{"formula": "Zn2CdHgS3Se", "sg": "Amm2", "case": "+0.75% (100) biaxial strain", "xc": "PET-OMat-S (machine-learned potential)", "softest optical mode frequency at q = 0 (negative if unstable) [cm-1]": 31.84}
{"formula": "HfIn2Zn", "sg": "I-4m2", "xc": "PET-OMat-S (machine-learned potential)", "softest optical mode frequency at q = 0 (negative if unstable) [cm-1]": 47.71}